At the HSE06 with r²SCAN's spin-orbit shift level, ZrNI on Mo0.25W0.75Se2 shows a computed band gap of Mo₀.₂₅W₀.₇₅Se₂ of 1.74 eV and a computed band gap of ZrNI of 1.17 eV.

According to HSE06 with r²SCAN's spin-orbit shift, a bilayer with PtTeSe on top of Mo₀.₂₅W₀.₇₅Te₂ has a computed band gap of Mo₀.₂₅W₀.₇₅Te₂ of 1.22 eV and a computed band gap of PtTeSe of 1.13 eV.

At the HSE06 with r²SCAN's spin-orbit shift level, PtTeSe on ZrSeS shows a computed band gap of ZrSeS of 1.38 eV and a computed band gap of PtTeSe of 1.13 eV.

At the HSE06 with r²SCAN's spin-orbit shift level, InOCl on WTeSe shows a computed band gap of WTeSe of 1.49 eV and a computed band gap of InOCl of 4.25 eV.

At the HSE06 with r²SCAN's spin-orbit shift level, a bilayer with germanium monohydride on top of tin diselenide (remark: unreliable, as it has next to no gap) shows a computed band gap of SnSe₂ of 1.45 eV and a computed band gap of GeH of 1.95 eV.

At the HSE06 with r²SCAN's spin-orbit shift level, a bilayer with platinum diselenide on top of PtSeS shows a computed band gap of PtSeS of 2.11 eV and a computed band gap of PtSe₂ of 1.74 eV.

At the HSE06 with r²SCAN's spin-orbit shift level, Mo0.5W0.5S2 on PtS2 shows a computed band gap of PtS₂ of 2.62 eV and a computed band gap of Mo₀.₅W₀.₅S₂ of 2.05 eV.

At the HSE06 with r²SCAN's spin-orbit shift level, a bilayer with lanthanum oxyiodide on top of platinum dioxide shows a computed band gap of PtO₂ of 3.43 eV and a computed band gap of LaOI of 4.50 eV.

According to HSE06 with r²SCAN's spin-orbit shift, a bilayer with yttrium oxyiodide on top of zirconium nitride chloride has a computed band gap of ZrNCl of 2.88 eV and a computed band gap of YOI of 4.44 eV.

According to HSE06 with r²SCAN's spin-orbit shift, GeH on WSe2 has a computed band gap of WSe₂ of 1.72 eV and a computed band gap of GeH of 1.95 eV.

At the HSE06 with r²SCAN's spin-orbit shift level, a bilayer with carbon monofluoride on top of MoSi₂N₄ shows a computed band gap of MoSi₂N₄ of 2.40 eV and a computed band gap of CF of 4.91 eV.

According to HSE06 with r²SCAN's spin-orbit shift, a bilayer with CaFI on top of platinum dioxide has a computed band gap of PtO₂ of 3.43 eV and a computed band gap of CaFI of 5.25 eV.